First-principles data

non-crystalline GeSe2, reaction Ge-Se + NH3 → Ge-NH2 + H-Se of one molecule with one Ge-Se bond, at a representative 2.38 Å Ge–Se bond, attacked Ge coordinated by 4 Se, leaving Se by 2 Ge, Ge–Se–Ge angle 80°, before adsorption of the molecule by r2SCAN+rVV10 (remark: a learned potential made the glass) => attacked-Ge Bader charge 1.00 e, Bader effective charge of the departing Se atom -0.50 e